Computed values

Compound  Case  Method  Remark  Initial-state O 1s binding-energy shift (relative to its element's mean in the defect-free film) [eV]  Initial-state O 1s binding-energy shift (relative to the same atom without the defect) [eV]
non-crystalline Ga-Zn oxide of metal composition Ga:Zn = 1:5  O atom (bonded to 1 Ga and 2 Zn; 3.44 Å from the defect) at interstitial H (charge -1; as a hydroxyl; nearest metals Zn at 2.4 Å, Ga at 2.4 Å, Zn at 2.5 Å, Zn at 2.7 Å and Zn at 2.7 Å)  DFT-r2SCAN  not checked against measurements; a learned potential made the glass; metals trap two of the electrons, and in HSE06 such forms are almost never as stable as charge +1; includes a lasting rearrangement of the glass; without the cell's charged background, about 0.2 eV higher per unit of positive charge; with the core hole its sign may differ  -0.19  -0.45
a-InGaZnO (In:Ga:Zn = 1:4:1)  O atom (bonded to 2 In and 1 Ga; 2.53 Å from the defect) at interstitial H (charge -1; as H on metal; nearest metals Ga at 1.7 Å, Ga at 1.8 Å, Ga at 2.6 Å, Zn at 2.7 Å and In at 3.1 Å)  DFT-r2SCAN  not checked against measurements; a learned potential made the glass; usually not the lowest form at this charge; without the cell's charged background, about 0.2 eV higher per unit of positive charge; with the core hole its sign may differ  -0.20  -0.08
non-crystalline In-Ga oxide of metal composition In:Ga = 2:1  O atom (bonded to 1 In and 2 Ga; 2.79 Å from the defect) at an O vacancy with one H 2.8 Å away (charge -1; as H on metal; the missing O was bonded to 2 In and 2 Ga; the metals nearest to the vacant site are In at 1.8 Å, Ga at 1.9 Å, In at 2.2 Å, Ga at 2.5 Å and Ga at 3.6 Å)  DFT-r2SCAN  not checked against measurements; a learned potential made the glass; metals trap two of the electrons, and in HSE06 such forms are almost never as stable as charge +1; includes a lasting rearrangement of the glass; without the cell's charged background, about 0.2 eV higher per unit of positive charge; with the core hole its sign may differ  -0.12  -0.24
amorphous In-Zn oxide (In:Zn = 1:3)  O atom (bonded to 1 In and 3 Zn; 3.39 Å from the defect) at interstitial H (charge +1; as a hydroxyl; nearest metals Zn at 2.3 Å, Zn at 2.4 Å, In at 2.7 Å, Zn at 2.9 Å and Zn at 3.2 Å)  DFT-r2SCAN  not checked against measurements; a learned potential made the glass; includes a lasting rearrangement of the glass; without the cell's charged background, about 0.2 eV higher per unit of positive charge; with the core hole its sign may differ  0.14  -0.07
non-crystalline In-Zn oxide of metal composition In:Zn = 1:1  O atom (bonded to 3 In and 1 Zn; 2.44 Å from the defect) at an O vacancy with one H 2.3 Å away (charge -1; as H on metal; the missing O was bonded to 1 In and 3 Zn; the metals nearest to the vacant site are In at 1.5 Å, Zn at 1.7 Å, Zn at 1.9 Å, Zn at 2.4 Å and Zn at 3.4 Å)  DFT-r2SCAN  not checked against measurements; a learned potential made the glass; it may ionize in a larger cell; metals trap two of the electrons, and in HSE06 such forms are almost never as stable as charge +1; without the cell's charged background, about 0.2 eV higher per unit of positive charge; with the core hole its sign may differ  0.45  0.10
non-crystalline Ga-Zn oxide of metal composition Ga:Zn = 1:2  O atom (bonded to 4 Zn; 2.97 Å from the defect) at an O vacancy with one H 2.8 Å away (charge -1; as H on metal; the missing O was bonded to 3 Ga; the metals nearest to the vacant site are Ga at 1.5 Å, Ga at 1.6 Å, Ga at 2.5 Å, Zn at 3.3 Å and Zn at 3.7 Å)  DFT-r2SCAN  not checked against measurements; a learned potential made the glass; metals trap two of the electrons, and in HSE06 such forms are almost never as stable as charge +1; without the cell's charged background, about 0.2 eV higher per unit of positive charge; with the core hole its sign may differ  -0.36  -0.61
a-InGaZnO (In:Ga:Zn = 1:1:2)  O atom (bonded to 1 In and 2 Ga; 2.77 Å from the defect) at an O vacancy holding two H (charge 0; as two H on metals; the missing O was bonded to 1 Ga and 2 Zn; nearest metals Ga at 1.9 Å, Zn at 1.9 Å, Zn at 2.1 Å, Zn at 3.1 Å and Ga at 3.3 Å)  DFT-r2SCAN  not checked against measurements; a learned potential made the glass; with the core hole its sign may differ  0.48  -0.03
a-InGaZnO (In:Ga:Zn = 3:2:1)  O atom (bonded to 1 In, 1 Ga and 1 Zn; 2.82 Å from the defect) at interstitial H (charge -1; as H on metal; nearest metals In at 1.8 Å, In at 1.9 Å, In at 2.7 Å, In at 3.0 Å and Zn at 3.2 Å)  DFT-r2SCAN  not checked against measurements; a learned potential made the glass; usually not the lowest form at this charge; without the cell's charged background, about 0.2 eV higher per unit of positive charge; with the core hole its sign may differ  -0.31  -0.03
non-crystalline Ga-Zn oxide of metal composition Ga:Zn = 1:1  O atom (bonded to 2 Ga and 1 Zn; 3.21 Å from the defect) at interstitial H (charge -1; as a hydroxyl; nearest metals Ga at 2.4 Å, Ga at 2.6 Å, Zn at 2.7 Å, Ga at 2.8 Å and Ga at 2.8 Å)  DFT-r2SCAN  not checked against measurements; a learned potential made the glass; metals trap two of the electrons; without the cell's charged background, about 0.2 eV higher per unit of positive charge; with the core hole its sign may differ  0.03  0.01
a-InGaZnO (In:Ga:Zn = 2:1:3)  O atom (bonded to 4 In; to 3 In without the defect; 3.20 Å from the defect) at an O vacancy (charge 0; the missing O was bonded to 3 In and 1 Zn; nearest metals In at 1.7 Å, Zn at 1.9 Å, In at 2.5 Å, In at 2.6 Å and In at 3.2 Å)  DFT-r2SCAN  not checked against measurements; a learned potential made the glass; includes a lasting rearrangement of the glass; with the core hole its sign may differ  0.10  0.34
non-crystalline In-Ga oxide of metal composition In:Ga = 1:2  O atom (bonded to 1 In and 2 Ga; 3.96 Å from the defect) at an O vacancy (charge +2; the missing O was bonded to 3 Ga; nearest metals Ga at 2.2 Å, Ga at 2.6 Å, Ga at 2.6 Å, Ga at 3.1 Å and Ga at 3.2 Å)  DFT-r2SCAN  not checked against measurements; a learned potential made the glass; includes a lasting rearrangement of the glass; without the cell's charged background, about 0.2 eV higher per unit of positive charge; with the core hole its sign may differ  -0.68  -0.36
amorphous-phase Ga2O3  O atom (bonded to 3 Ga; 2.66 Å from the defect) at an O vacancy (charge 0; the missing O was bonded to 3 Ga; nearest metals Ga at 1.7 Å, Ga at 1.7 Å, Ga at 2.1 Å, Ga at 3.1 Å and Ga at 3.2 Å)  DFT-r2SCAN  not checked against measurements; a learned potential made the glass; with the core hole its sign may differ  -0.14  0.33